DFT results

PBEsol+SOC run on NbCrSrBaO6 (F-43m) (remark: not the ground state; doubtful: it includes the strain energy of another functional's geometry) finished: excess enthalpy over a mechanical mixture of Fm-3m Ba2CrNbO6 and Fm-3m Sr2CrNbO6 = 5.164 meV per atom